Computed values

With HSE06-D3(BJ)//r²SCAN+rVV10, we obtain for a neutral Ga atom on Si's site in Si(110) surface with Cl termination (cell cross-section 1.25 nm² parallel to the surface) (remark: r2SCAN+rVV10 missed its lab check; includes the strain of a crowded layer; its electronic state is in doubt) a total-energy difference E_2nd layer − E_6th layer of 0.10 eV and a segregation energy from the sixth atomic layer to the third atomic layer, negative if favourable of 0.02 eV.
Calculations on a neutral Si atom on Ga's site in clean GaAs(111)B-2×2 (1.66 nm² cell) with RPBE//r²SCAN+rVV10 (remark: r2SCAN+rVV10 missed its lab check; its electronic state is in doubt) yield a total-energy difference E_2nd layer − E_6th layer of -0.24 eV.
With HSE06-D3(BJ)//r²SCAN+rVV10, we obtain for a neutral Al atom on Ga's site in clean GaAs(111)B(2×2) slab (cell cross-section 1.66 nm² parallel to the surface) (remark: r2SCAN+rVV10 missed its lab check) a total-energy difference E_2nd layer − E_6th layer of 0.00 eV and a segregation energy from the sixth to the fourth atomic layer, negative if favourable of -0.01 eV.
With rev-vdW-DF2//r²SCAN+rVV10, we obtain for a neutral In atom on Ga's site in clean GaAs(111)B(2×2) slab (cell cross-section 1.66 nm² parallel to the surface) (remark: r2SCAN+rVV10 missed its lab check) a total-energy difference E_2nd layer − E_6th layer of -0.17 eV and a segregation energy from the sixth to the fourth atomic layer, negative if favourable of -0.07 eV.